Simulation summary

With rev-vdW-DF2, we obtain for the band of the torsion of OH bonded to Hf (one mode per cell) at the reacting site before the step O-H* + ZnEt2 → O-ZnEt* + C2H6 on hydroxylated monoclinic HfO2(-111), with 2.3 terminal OH and 2.3 bridging OH per nm² (1.3 nm² cell) (remark: not checked against measurements) an absolute IR intensity A per cell (E-field perpendicular to the surface) of 15 km/mol.
With r²SCAN+rVV10, we obtain for the band of the Si-N stretch of NH2 bonded to Si (mixed with the motion of the slab's own bonds; 2 modes per cell) at the reacting site before the step N-H* + HfCl4 → N-HfCl3* + HCl on dimerized Si(100)-(2×1) slab with one Si–NH₂ and one Si–H bond per dimer (all Si–NH₂ on the same side of the row) (1.2 nm² cell) (remark: not checked against measurements; this method's intensities are noisy on Si and Ge, and weak ones by twofold or more) an absolute IR intensity A per cell (E-field perpendicular to the surface) of 24 km/mol.